First-principles data

With HSE06, we obtain for the (101) surface of YMn2Ga4 [I4/mmm] (8.0 Å film) an E$_{vac}$ − E$_F$ of 4.43 eV.

With optPBE-vdW, we obtain for the PtRhGe$_2$(010) surface [Pmn2$_1$, no. 31] (5.5-Å-thick slab) an E$_{vac}$ − E$_F$ of 4.89 eV.

With r²SCAN+D3(BJ), we obtain for the (110) surface of PdCuZnAl [P4mm] (12.9 Å film) an E$_{vac}$ − E$_F$ of 4.76 eV.

With r²SCAN, we obtain for a nanosheet of MoNbSe$_4$ [C2/m, no. 12] (1 layer thick) an E$_{vac}$ − E$_F$ of 5.64 eV.

With PBEsol, we obtain for the AgTiZr(110) surface [P4/nmm, no. 129] (9.8-Å-thick slab) an E$_{vac}$ − E$_F$ of 4.23 eV.

Calculations on the NiHfSc(001) surface [Pnma, no. 62] (11.4-Å-thick slab) with HSE06 yield an E$_{vac}$ − E$_F$ of 2.92 eV.

With r²SCAN+rVV10, we obtain for the ordered Hf$_{0.5}$Zr$_{0.5}$Ga(100) surface [I$\bar{4}$m2, no. 119] (9.6-Å-thick slab) an E$_{vac}$ − E$_F$ of 4.03 eV.

With HSE06, we obtain for the La$_3$Ba(110) surface [P4/mmm, no. 123] (7.9-Å-thick slab) an E$_{vac}$ − E$_F$ of 2.53 eV.

Calculations on the InAu$_2$Lu$_2$(100) surface [P4/mbm, no. 127] (7.7-Å-thick slab) with rMS-RPBEl yield an E$_{vac}$ − E$_F$ of 3.57 eV.

With WC, we obtain for a thin film exposing the (001) face of PtCo$_2$ (with a thickness of about 11 Å) an E$_{vac}$ − E$_F$ of 4.84 eV.

With rev-vdW-DF2, we obtain for the AlPdMg$_2$(0001) surface [P6$_3$/mmc, no. 194] (12.9-Å-thick slab) an E$_{vac}$ − E$_F$ of 3.18 eV.

With optB86b-vdW, we obtain for a thin film exposing the (001) face of TiGe (with a thickness of about 9 Å) an E$_{vac}$ − E$_F$ of 4.11 eV.

Calculations on the (001) surface of Mg4PdBi [C2/c] (5.3 Å film) with HSE06 (remark: doubtful) yield an E$_{vac}$ − E$_F$ of 3.92 eV.

Calculations on the AlCoTi(10$\bar{1}$0) surface [P$\bar{6}$2m, no. 189] (8.0-Å-thick slab) with r²SCAN yield an E$_{vac}$ − E$_F$ of 4.35 eV.

With r²SCAN, we obtain for the Ni$_5$Co(11$\bar{2}$0) surface [P$\bar{6}$m2, no. 187] (4.9-Å-thick slab) an E$_{vac}$ − E$_F$ of 4.32 eV.

With HSE06, we obtain for a thin film exposing the (010) face of NiHf$_2$GeSi (≈8-Å-thick layer with the outermost Ge substituted by V, indices in the ordered crystal's lattice basis) an E$_{vac}$ − E$_F$ of 4.15 eV.